Simulation summary

## IrH(PF3)2* → Ir(PF3)2* + H* step on the Si-terminated IrSi(011) slab (axes b < a < c)
rev-vdW-DF2 results
Ir-H distance in the transition state (breaking bond): 2.29 Å
magnitude of the transition state's imaginary frequency (rigid slab): 384 cm-1
net Bader charge on the adsorbate in the transition state: -0.53 e
zero-point correction to the forward barrier: -0.04 eV